Calculations on La2C2Se [C2/c] (anion: C) with r²SCAN yield a reaction energy for hydrolysis to CH4 of -3.45 eV per H₂O.